| Formula | Space group | System | Method | Mean lateral strain ε_lat [%] |
|---|---|---|---|---|
| HfTiGe | P-62m | +2% uniaxial strain along [11-20] | DFT (r2SCAN) | -0.560 |
| D019 Fe₃Ga | - | +1% uniaxial strain along [0001] | DFT-PBEsol | -0.194 |
| Zr3O | R-3c | +0.75% uniaxial strain along [11-20] | DFT (r2SCAN) | -0.244 |
| Ti₂AlN MAX phase | - | -0.8% uniaxial strain along [0001] | DFT (r2SCAN) | 0.182 |
| 3R β-CuCNS | - | -0.8% uniaxial strain along [11-20] | hybrid DFT (HSE06) | 0.097 |
| rhombohedral BaScB₂O₆ | R3̄ | -1% uniaxial strain along [1-100] | DFT (r2SCAN) | 0.373 |
| tetragonal Ta₈Hg | I4/mmm | +1.6% uniaxial strain along [110] | DFT (r2SCAN) | -0.513 |
| tetragonal Nb₅Ir₄Pd | P4/mmm | +2% uniaxial strain along [001] | DFT (r2SCAN) | -0.604 |